First-principles data

With r2SCAN+rVV10, we obtain for α-NaFeO2-type SrHfN2 a theoretical density of 8.63 g/cm³, a formation energy ΔE_cp relative to the most competing phases of -90 meV atom⁻¹ and a cohesive energy E_c of 6.23 eV per atom.
Calculations on LuAlGeO5 (Pbam, No. 55) with r2SCAN yield a theoretical density of 7.13 g/cm³, a formation energy ΔE_cp relative to the most competing phases of -4 meV atom⁻¹ and a cohesive energy E_c of 6.24 eV per atom.
With r2SCAN, we obtain for CaRhH3 (P63/mmc) a theoretical density of 4.80 g/cm³, a formation energy ΔE_cp relative to the most competing phases of 55 meV atom⁻¹, a cohesive energy E_c of 3.50 eV per atom and a density of states at the Fermi level of 0.12 per eV per atom.
With r2SCAN, we obtain for Lu2ZrS4 (Cmmm, No. 65) a theoretical density of 6.30 g/cm³, a formation energy ΔE_cp relative to the most competing phases of 81 meV atom⁻¹, a cohesive energy E_c of 5.85 eV per atom and a density of states at the Fermi level of 0.42 per eV per atom.
With r2SCAN, we obtain for Li2BeH4 (Fd-3m, No. 227) a theoretical density of 0.87 g/cm³.
With r2SCAN, we obtain for Zr3Ti2Si3B (P63/mcm, No. 193) a theoretical density of 5.33 g/cm³, a cohesive energy E_c of 6.06 eV per atom and a density of states at the Fermi level of 0.745 per eV per atom.
Calculations on Nb2MoCN2 (Amm2) with r2SCAN yield a theoretical density of 7.80 g/cm³, a formation energy ΔE_cp relative to the most competing phases of 103 meV atom⁻¹, a cohesive energy E_c of 6.79 eV per atom and a density of states at the Fermi level of 0.19 per eV per atom.
With r2SCAN+rVV10, we obtain for LiGeSiAs3 (Cc, No. 9) a theoretical density of 4.21 g/cm³, a formation energy ΔE_cp relative to the most competing phases of 41 meV atom⁻¹ and a cohesive energy E_c of 3.51 eV per atom.
With r2SCAN, we obtain for cubic NiAs2 a theoretical density of 7.29 g/cm³, a formation energy ΔE_cp relative to the most competing phases of 18 meV atom⁻¹, a cohesive energy E_c of 3.73 eV per atom and a density of states at the Fermi level of 0.22 per eV per atom. As measured, it has a density of 7.24 g/cm³ (pyrite, 298 K).
With r2SCAN+D4, we obtain for rhombohedral YOF a theoretical density of 5.26 g/cm³ and a formation energy ΔE_cp relative to the most competing phases of -29 meV atom⁻¹. Experimentally, it has a density of 5.23 g/cm³ (rhombohedral, powder, X-ray density, X-ray diffraction).
With r2SCAN, we obtain for MgCu2Si (P63/mmc, No. 194) a theoretical density of 5.26 g/cm³, a formation energy ΔE_cp relative to the most competing phases of 67 meV atom⁻¹, a cohesive energy E_c of 3.67 eV per atom and a density of states at the Fermi level of 0.36 per eV per atom.
Calculations on Mg3CuZn5 (P-3m1, No. 164) with r2SCAN yield a theoretical density of 5.48 g/cm³, a formation energy ΔE_cp relative to the most competing phases of 1 meV atom⁻¹, a cohesive energy E_c of 2.01 eV per atom and a density of states at the Fermi level of 0.23 per eV per atom.
With r2SCAN, we obtain for MgNi6CdN2 (Fm-3m) a theoretical density of 7.83 g/cm³, a formation energy ΔE_cp relative to the most competing phases of 56 meV atom⁻¹, a cohesive energy E_c of 4.18 eV per atom and a density of states at the Fermi level of 0.52 per eV per atom.
Calculations on Li2CN2 (I4/mmm, No. 139) with r2SCAN yield a theoretical density of 1.54 g/cm³ and a cohesive energy E_c of 4.83 eV per atom. Experimentally, Li2CN2 (I4/mmm) has a density of 1.51 g/cm³ (tetragonal).
Calculations on SrSn3 (P4mm, No. 99) with r2SCAN yield a theoretical density of 6.13 g/cm³, a formation energy ΔE_cp relative to the most competing phases of 53 meV atom⁻¹, a cohesive energy E_c of 3.29 eV per atom and a density of states at the Fermi level of 0.25 per eV per atom.
With r2SCAN+rVV10, we obtain for Lu2ZrSb2 (Pnma, No. 62) a theoretical density of 8.88 g/cm³, a formation energy ΔE_cp relative to the most competing phases of 130 meV atom⁻¹, a cohesive energy E_c of 5.03 eV per atom and a density of states at the Fermi level of 0.66 per eV per atom.
With r2SCAN+rVV10, we obtain for trigonal SbI3 a theoretical density of 5.07 g/cm³, a formation energy ΔE_cp relative to the most competing phases of -128 meV atom⁻¹ and a cohesive energy E_c of 2.16 eV per atom. When it is measured, the density is 4.917 g/cm³ (hexagonal, 290 K) and the cohesive energy is 1.73 eV per atom (heats of formation).
Calculations on BaMg(CO3)2 (R-3) with r2SCAN yield a theoretical density of 3.84 g/cm³, a formation energy ΔE_cp relative to the most competing phases of 2 meV atom⁻¹ and a cohesive energy E_c of 5.93 eV per atom. Measurements on BaMg(CO3)2 (norsethite) find a density of 3.837 g/cm³.
Calculations on Sb2(AsO4)(PO4) (Pm, No. 6) with r2SCAN yield a theoretical density of 4.51 g/cm³, a formation energy ΔE_cp relative to the most competing phases of 17 meV atom⁻¹ and a cohesive energy E_c of 4.53 eV per atom.
With r2SCAN, we obtain for Ti2O (Pnnm, No. 58) a theoretical density of 5.14 g/cm³, a formation energy ΔE_cp relative to the most competing phases of 12 meV atom⁻¹, a cohesive energy E_c of 6.04 eV per atom and a density of states at the Fermi level of 0.29 per eV per atom. In the lab, Ti2O (hexagonal, P-3m1) shows a density of 5 g/cm³ (X-ray density).
Calculations on In2GeP2 (R3m) with r2SCAN yield a theoretical density of 4.81 g/cm³, a formation energy ΔE_cp relative to the most competing phases of 21 meV atom⁻¹ and a cohesive energy E_c of 3.37 eV per atom.
Calculations on Mg2NbN3 (P-1, No. 2) with r2SCAN yield a theoretical density of 4.85 g/cm³ and a cohesive energy E_c of 5.26 eV per atom.
With r2SCAN+rVV10, we obtain for NaNbOF4 (Cc, No. 9) a theoretical density of 3.36 g/cm³, a formation energy ΔE_cp relative to the most competing phases of -4 meV atom⁻¹ and a cohesive energy E_c of 5.31 eV per atom.
Calculations on Cd2OF2 (C2/c) with rev-vdW-DF2 yield a theoretical density of 6.20 g/cm³.
With r2SCAN, we obtain for TaH (I-4m2, No. 119) a theoretical density of 14.78 g/cm³, a formation energy ΔE_cp relative to the most competing phases of 12 meV atom⁻¹, a cohesive energy E_c of 5.34 eV per atom and a density of states at the Fermi level of 0.20 per eV per atom. In the lab, TaH (phase not stated) shows a density of 15.1 g/cm³ (298 K).
Calculations on half-Heusler TiNiSn with r2SCAN yield a theoretical density of 7.27 g/cm³, a formation energy ΔE_cp relative to the most competing phases of -144 meV atom⁻¹ and a cohesive energy E_c of 4.78 eV per atom. In the lab, TiNiSn (F-43m) shows a density of 7.14 g/cm³ (AgAsMg type, powder, X-ray density).
With r2SCAN+rVV10, we obtain for rock-salt ThN (Fm-3m) a theoretical density of 11.93 g/cm³, a formation energy ΔE_cp relative to the most competing phases of -105 meV atom⁻¹, a cohesive energy E_c of 7.37 eV per atom and a density of states at the Fermi level of 0.50 per eV per atom. When it is measured, the density is 11.9 g/cm³ and the cohesive energy is 1426 kJ/mol (heats of formation).
With r2SCAN, we obtain for HfZrSn2O8 (P2, No. 3) a theoretical density of 7.26 g/cm³, a formation energy ΔE_cp relative to the most competing phases of 43 meV atom⁻¹ and a cohesive energy E_c of 6.22 eV per atom.
With r2SCAN, we obtain for Cu3S8 (R-3, No. 148) a theoretical density of 3.89 g/cm³, a formation energy ΔE_cp relative to the most competing phases of 93 meV atom⁻¹, a cohesive energy E_c of 3.28 eV per atom and a density of states at the Fermi level of 0.67 per eV per atom.
With rev-vdW-DF2, we obtain for K3ReNCl5 (P1, No. 1) a theoretical density of 3.18 g/cm³ and a formation energy ΔE_cp relative to the most competing phases of 96 meV atom⁻¹.
With r2SCAN, we obtain for ordered Hf0.5Ti0.5Si2 (Amm2, No. 38) a theoretical density of 6.17 g/cm³, a formation energy ΔE_cp relative to the most competing phases of 11 meV atom⁻¹, a cohesive energy E_c of 5.50 eV per atom and a density of states at the Fermi level of 0.19 per eV per atom.
With r2SCAN+rVV10, we obtain for SbOI (Pnma) a theoretical density of 5.45 g/cm³, a formation energy ΔE_cp relative to the most competing phases of 29 meV atom⁻¹ and a cohesive energy E_c of 3.32 eV per atom.